Calculated properties

## monoclinic zirconia (P2₁/c, no. 14), Ga–Sc complex (GaZr–ScZr), charge -1, spin 1/2, about C1 symmetry, nucleus: Zr with 7 O at 2.05 to 2.29 Å, 4.75 Å from the atom with the most spin
r2SCAN on HSE06 geometries results
remark: this charge is never the stable one; the isotropic part lacks core polarization; in a test radical the isotropic part was over 25% off the all-electron value
axial hyperfine parameter b of ⁹¹Zr (defined by A∥ = a + 2b): -0.74 MHz

## ordered Hf₀.₅Zr₀.₅O₂ (Pc, no. 7), Sr–W complex (SrHf–WHf), polar orthorhombic phase, Hf and Zr in alternate (001) planes, charge -2, spin 1, about C1 symmetry, nucleus: Zr with 7 O at 2.04 to 2.25 Å, 3.43 Å from the atom with the most spin
PBEsol on HSE06 geometries results
remark: hardly checked against measurements for such a metal; the isotropic part lacks core polarization
axial hyperfine parameter b of ⁹¹Zr (defined by A∥ = a + 2b): 0.27 MHz